| Crystal | System | Functional | Remark | Result |
|---|---|---|---|---|
| H-terminated Si(110) except at the reaction site | reaction GeH3* + H* → GeH2* + H2(g) (elimination from an adsorbed fragment; the group's H leaves with the other site's H) at two bonded surface atoms (Ge-GeH3 and Ge-H), 1.25 nm² surface cell | transition-state theory on RPBE//r2SCAN+rVV10 | not checked against measurements; may be too high, as the path was followed without spin | log10 of the rate constant of crossing the barrier in s⁻¹ (400 °C) 0.3; log10 of the rate constant of crossing the barrier in s⁻¹ (600 °C) 3.2; log10 of the rate constant of crossing the barrier in s⁻¹ (800 °C) 5.1; log10 of the rate constant of crossing the barrier in s⁻¹ (1000 °C) 6.4 |
| bare Si(100), with buckled dimers (p(2×2)) | reaction N2H4 → NHNH2* + H* (dissociative adsorption), 1.18 nm² supercell | transition-state theory on RPBE//r2SCAN+rVV10 | r2SCAN+rVV10 missed its lab check on barriers | log10 of the rate constant of crossing the barrier in s⁻¹ (from the adsorbed state, 100 °C) 3.7; log10 of the rate constant of crossing the barrier in s⁻¹ (from the adsorbed state, 200 °C) 5.6; log10 of the rate constant of crossing the barrier in s⁻¹ (from the adsorbed state, 300 °C) 6.8; log10 of the rate constant of crossing the barrier in s⁻¹ (from the adsorbed state, 400 °C) 7.7 |
| amorphous SiO<sub>2</sub> with 4.1 OH/nm² | reaction O-H* + O-AlMeCl* → (O)2AlCl* + CH4 (later ligand exchange; following O-H* + AlMe2Cl → O-AlMeCl* + CH4; the grafted Al is bonded to one O and one OH of the surface), 1.45 nm² surface cell | transition-state theory on HSE06-D3(BJ)//r2SCAN+rVV10 | r2SCAN+rVV10 missed its lab check on barriers; one patch of a glass that a learned potential made | log10 of the rate constant of crossing the barrier in s⁻¹ (100 °C) -4.4; log10 of the rate constant of crossing the barrier in s⁻¹ (200 °C) -0.7; log10 of the rate constant of crossing the barrier in s⁻¹ (300 °C) 1.7; log10 of the rate constant of crossing the barrier in s⁻¹ (400 °C) 3.4 |